* Pd3NbTa (P4mm): PET-OMat-S (machine-learned potential) average volume per atom 16.4 Å³ per atom
* AlIrZrBe (F-43m): LAK average volume per atom 15.2 Å³ per atom
* Sn4Ni8CaSr (I422), +0.8% biaxial strain in the (110) plane: PET-OMat-S (machine-learned potential) average volume per atom 17.0 Å³ per atom
* SnAg3Pt4 (I4/mmm): SG4 average volume per atom 16.0 Å³ per atom